DFT results

rev-vdW-DF2 run on NiCp(NO) adsorbed on Si-terminated NiSi2(111) precovered with 5.2 I per nm², A = 1.15 nm² (remark: an adsorbed state may be short-lived) finished: d(Ni–N) in the adsorbate = 1.85 Å, d(N–O) in the adsorbate = 1.21 Å